First-principles data

Calculations on host-network oxygen near the interface of a-InGaZnO4 covered by a-SiO2 (3.3 Å into the amorphous InGaZnO4 from interface 1, total charge +1, reaction: O-H → H on another O, sought towards the channel's middle) with r2SCAN + transition-state theory with a kT/h prefactor (remark: one path at one site in one model; the products have a lower arrangement; not checked against measurements) yield a log10 of the zero-point-corrected reverse rate per second (at 125 °C) of 9.7 and a log10 of the zero-point-corrected reverse rate per second (at 400 °C) of 11.2.

With r2SCAN + transition-state theory with a kT/h prefactor, we obtain for a single oxygen vacancy near the interface between (100)-oriented orthorhombic Hf0.5Zr0.5O2 and the amorphous SiO2 beneath it (1.8 Å into the orthorhombic Hf0.5Zr0.5O2 from interface 2, total charge +1, reaction: H in the O vacancy → the vacancy + H on a nearby anion) (remark: one path at one site in one model; an end point may not be fully relaxed; not checked against measurements) a log10 of the zero-point-corrected reverse rate per second (at 125 °C) of 3.9 and a log10 of the zero-point-corrected reverse rate per second (at 400 °C) of 7.8.